First-principles data

* tetragonal InGaSb2(001) [zincblende (100)] with a tetragonal YSi2(001) overlayer: r²SCAN+rVV10 minimum atom–atom distance between film and substrate 2.45 angstrom, interface dipole 0.222 eV
* P63/mmc Co(0001) on P21/c As2Se3(010): r²SCAN+rVV10 minimum atom–atom distance between film and substrate 2.31 angstrom, interface dipole 0.294 eV
* rhombohedral Ba2NF(10-14) with a hexagonal VB2(10-11) overlayer: r²SCAN+rVV10 minimum atom–atom distance between film and substrate 1.46 angstrom, interface dipole 2.88 eV
* orthorhombic BeSiN2(100) with a cubic TiN(100) overlayer: r²SCAN+rVV10 minimum atom–atom distance between film and substrate 1.80 angstrom, interface dipole -1.68 eV
* cubic Ge(100) with a tetragonal Ni3P(110) overlayer: r²SCAN+rVV10 minimum atom–atom distance between film and substrate 2.27 angstrom, interface dipole 0.289 eV
* monoclinic Al2O3(100) with a fcc Pd(100) overlayer, coincidence cell 2: r²SCAN+rVV10 minimum atom–atom distance between film and substrate 2.39 angstrom, interface dipole 0.905 eV
* γ-Bi2MoO6(110) with a cubic ZrRh3(100) overlayer: r²SCAN+rVV10 minimum atom–atom distance between film and substrate 2.06 angstrom, interface dipole 0.339 eV
* Fm-3m Pd(100) on P-3m1 SnSe2(0001): r²SCAN+rVV10 minimum atom–atom distance between film and substrate 2.40 angstrom, interface dipole -0.173 eV
* trigonal Te(10-10) with a tetragonal NbPd3(101) overlayer: r²SCAN+rVV10 minimum atom–atom distance between film and substrate 2.73 angstrom, interface dipole 0.0411 eV
* cubic Ag2O(100) with a 1T-PtTe2(0001) overlayer: r²SCAN+rVV10 minimum atom–atom distance between film and substrate 2.77 angstrom, interface dipole -0.133 eV
* rocksaline MgMoN2(10-12) with a cubic LiZn(100) overlayer: r²SCAN+rVV10 minimum atom–atom distance between film and substrate 1.90 angstrom, interface dipole -1.15 eV
* orthorhombic LaYO3(110) with a hexagonal V2AlC(0001) overlayer: r²SCAN+rVV10 minimum atom–atom distance between film and substrate 2.01 angstrom, interface dipole 3.78 eV